Simulation summary

HSE06 gives a Hf substitutional on La next to a Hf substitutional on La (Hf_La–Hf_La) in hexagonal La2O3 [No. 164] (charge +1, spin 1/2, about C1 symmetry, nucleus: La with 7 O at 2.38 to 3.04 Å, 3.48 Å from the atom with the most spin, mean of 2 alike) (remark: this charge is never the stable one; the isotropic part lacks core polarization) a principal ¹³⁹La hyperfine value (smallest in size) of 21.6 MHz, a principal ¹³⁹La hyperfine value (middle in size) of 22.5 MHz and a principal ¹³⁹La hyperfine value (largest in size) of 39.4 MHz.